Computed values

DFT (PBEsol) gives Mo2Ag2Cu [I4mm] a density of states within about 0.2 eV of the Fermi energy of 0.770 states/eV per atom.

MACE-MPA-0+D3(BJ) (machine-learned potential) predicts that Cs2GeI6 [Fm-3m, cubic] has an incompressibility of 12 GPa.

DFT (PBE) predicts that KAgBr2 [P-3m1, trigonal] has an average electron effective mass of 0.31 m₀.

DFT (PBE) gives Co3NiCu [R3m, rhombohedral] (under uniaxial strain of +1.6% in the [0001] direction, other dimensions fixed) a magnetic moment per atom of 1.10 μ_B/atom.

DFT (r2SCAN) predicts that Cs2PdI6 [I4/mmm, tetragonal] has a calculated E_g (direct) of 0.721 eV.

DFT (PBE) gives hexagonal-diamond Ge (+2.4% equibiaxial strain in (0001)) an E(ε) − E(0) of 12.14 meV/atom and a mean in-plane normal stress in the tension-positive convention of 3.248 GPa.

DFT (r2SCAN) predicts that ordered NiS0.5Se0.5 [P4mm, tetragonal] (remark: doubtful: it includes the strain energy of another functional's geometry) has a ΔE_f of -0.28 eV per atom.

DFT (PBEsol) gives monoclinic AlNbO4 (+2.4% axial strain in the [100] direction) an E(ε) − E(0) of 4.299 meV/atom and a uniaxial normal stress (compression negative) of 5.054 GPa.

DFT (PBEsol) gives B2 MgPd a crystal density of 6.994 g/cc, a mean nearest-neighbour distance of 2.722 Å, an a-axis lattice constant of 3.143 Å and a mean bond length between the Pd site and its 8 nearest neighbours of 2.722 Å. In experiments on MgPd (Pm-3m), a = 3.17 Å (B2).

PBE+U predicts that GdAuSi2 [Immm, orthorhombic] has an atomic volume of 19.4 Å³/atom.

revPBE gives Nb [Im-3m, cubic] a density of states within about 0.2 eV of the Fermi energy of 1.567 states/eV per atom and an average Fermi velocity of 5.443 10⁵ m/s.

PET-OMAD-S (machine-learned potential) predicts that ordered Mg0.375Zn0.625S [Pm, monoclinic] (-1% equibiaxial strain in (100)) has an E(ε) − E(0) of 1.393 meV/atom and a mean in-plane normal stress in the tension-positive convention of -1.091 GPa.